DFT results

crystal, symmetry, system, functional, calculated bandgap [eV], observed
TaMo2, P4/mmm, "(110) surface, 9.0 Å film", LDA, 0.00, -
SrReF6, Fm-3m, "(001) surface, 13.0 Å film", HSE06, 3.63, -
Mg3ZnCd2Se3Te3, "Cm, no. 8", -, HSE06, 2.02, -
In5As2Sb3, "Cm, no. 8", "(010) face, 4.5 Å film", PBEsol, 1.19, "bulk InAs0.4Sb0.6 (alloy, F-43m): optical gap = 0.1 eV (298 K, approximate composition of gap minimum; may be raised by Moss-Burstein shift, optical absorption)"
palladium silver fluoride PdAgF4, "C2/m, no. 12", "(100) face, 10.7 Å film", PBEsol+DMFT, 0.00, -
Au-Ag compound Au3Ag, "P-6m2, no. 187", "(11-20) face, 7.1 Å film", LDA, 0.00, -
SrScPt2Zn, I-4m2, "(100) surface, 4.2 Å film", PBEsol, 0.00, -
Cu2MnSiS4, "I-42m, no. 121", -, WC, 0.51, -